First-principles data

At the r²SCAN+D3(BJ) level, AgCuIn$_{4}$ (space group I422) (+3% uniaxial strain along [001]) shows a density of states N(E) averaged over approximately E$_{F}$ ± 0.2 eV of 0.374 states/eV per atom, a strain energy of 2.203 meV per atom and a uniaxial stress (tension positive) of 0.779 GPa.